OH-terminated amorphous InGaZnO4 (6.9 OH nm⁻²), band of the O-H stretch of hydrogen-bonded OH bonded to Hf and In (one mode per cell) at the reacting site before the step O-HfCl3* + H2O → O-HfCl2(OH)* + HCl (earlier: HfCl4 binds at O-H and loses Cl as HCl), supercell cross-section 1.2 nm² / r2SCAN+rVV10 (remark: not checked against measurements; one small patch, and a learned potential made the glass; other bonds also changed, which the equation doesn't show) / infrared intensity (per cell, field normal to the surface): 410 km/mol
α-cristobalite SiO2(101) surface with 4.9 single silanol groups per nm², band of the wag of SiH2 bonded to N and O (mixed with the C-C stretch of CH3 bonded to C; one mode per cell) at the reacting site after the step O-SiMe3* + SiH2(NEt2)2 → O-SiH2(NEt2)* + SiMe3(NEt2) (earlier: SiMe3(NMe2) binds at O-H and loses NMe2 as HNMe2), supercell cross-section 1.6 nm² / r2SCAN+rVV10 (remark: not checked against measurements; the product may have lower forms) / infrared intensity (per cell, field normal to the surface): 16 km/mol
Si(110) surface with all other sites capped by H, band of the Si-H stretch of SiH bonded to Ge and two Si (one mode per cell) at the reacting site after the step B2H6(g) → BH3* + BH3(g) (at two bonded surface atoms (bare Ge and bare Ge)), supercell cross-section 1.3 nm² / rev-vdW-DF2 (remark: not checked against measurements; the product may have lower forms) / infrared intensity (per cell, field normal to the surface): 7.0 km/mol
amorphous Si3N4 with 4.3 NH2/nm² and 4.3 NH/nm², band of the bend of NH bonded to two Si (mixed with the antisymmetric Si-N stretch of NH bonded to two Si; the higher in wavenumber of 2 such; one mode per cell) at the reacting site before the step N-H* + Hf(NMe2)4 → N-Hf(NMe2)3* + HNMe2, supercell cross-section 1.2 nm² / rev-vdW-DF2 (remark: not checked against measurements; one small patch, and a learned potential made the glass) / infrared intensity (per cell, field normal to the surface): 5.2 km/mol